According to transition-state theory on r2SCAN+rVV10 (no better than guessing on published processes), the initial uptake of MoCl5 after the inhibitor aniline (100 Pa; a full layer wherever it stays) on bare W(110) versus amorphous Si3N4 with 4.3 NH2 and 4.3 NH per nm² (precursor at 10 Pa) (remark: this method missed its lab check on sticking probabilities; first steps on ideal surfaces, not a film's selectivity; one patch of a glass that a learned potential made; the slab has a lower form; this approach missed its lab check on selectivity; uptake on Si3N4 may be too high; uptake on W(110) may be too high) has a log10 of the uptake rate on W(110) over that on Si3N4 (250 °C) of 0.0, a log10 of the uptake rate on W(110) over that on Si3N4 (400 °C) of 0.1 and a log10 of the uptake rate on W(110) over that on Si3N4 (550 °C) of 0.5.